compound & symmetry & system & method & result \\
\hline
antifluorite Rb$_{2}$O & Fm-3m & - & PBE & frequency of the lowest Γ-point optical mode (negative values denote imaginary frequencies) 101.3 1/cm \\
orthorhombic GaSBr & Pmmn & [010] axis strained uniaxially by -2.4% & SevenNet-0+D3(BJ) (machine-learned potential) & strain energy per atom 2.125 meV per atom; axial stress under uniaxial loading (tensile positive) -1.175 GPa \\